Computed values

Formula  Symmetry  System  Functional  Remark  γ_surf [J/m²]
Ti2VGe6  C222, #21  (001) slab, 13.4 Å thick  HSE06  doubtful: it includes the strain energy of another functional's geometry  1.74
RhNi3  I4/mmm, #139  (100) slab, 7.1 Å thick  optB86b-vdW  doubtful: it includes the strain energy of another functional's geometry  2.62
FrZnI3  Cmc2_1, #36  (010) slab, 14.7 Å thick  HSE06  -  0.05
Zr3GaO  Cmcm, #63  (100) slab, 5.2 Å thick  PBEsol  -  1.97
Ca3Bi2Sb  P6_3/mcm, #193  (10-10) slab, 21.5 Å thick  SCAN+rVV10  doubtful: it includes the strain energy of another functional's geometry  0.72
Ba2PtAuAl4  Amm2, #38  (010) slab, 10.7 Å thick  SG4  doubtful: it includes the strain energy of another functional's geometry  1.16
CaSnO3 (calcium stannate)  R-3, #148  (11-20) slab, 11.0 Å thick  HSE06  -  1.21
Hf3Zn2  P4/mmm  (110) surface, 9.1 Å film  PET-MAD-S 1.6 (machine-learned potential)  -  1.94
Ti2IrGe2  C2/m  (001) surface, 8.4 Å film  r2SCAN  -  1.38
Y2LuScO6  P21/c  (010) surface, 10.9 Å film  HSE03  doubtful: it includes the strain energy of another functional's geometry  1.39
Rh3Ga  Pmmn, #59  (100) slab, 4.4 Å thick  SOGGA  doubtful: it includes the strain energy of another functional's geometry  2.00
PdHg  P2_13, #198  (001) slab, 10.4 Å thick  SevenNet-l3i5 (machine-learned potential)  -  0.56
CaRhSi  P4/nmm, #129  (100) slab, 10.2 Å thick  HSE06  doubtful: it includes the strain energy of another functional's geometry  1.21
Ti4VPd3  P4/mmm, #123  (110) slab, 6.1 Å thick  r2SCAN  -  1.96
W3B2  P4/mbm  (101) surface, 9.7 Å film  r2SCAN+SOC  doubtful: it includes the strain energy of another functional's geometry  3.47
W5Cr  C2/m, #12  (110) slab, 8.9 Å thick  r2SCAN  -  3.99